Simulation summary

Formula & Symmetry & Functional & Calculated smallest direct gap including spin–orbit coupling (SOC) [eV] \\
\hline
Bi$_{2}$CeCs$_{2}$S$_{6}$ & C2/m, monoclinic & r2SCAN+rVV10 & 0.94 \\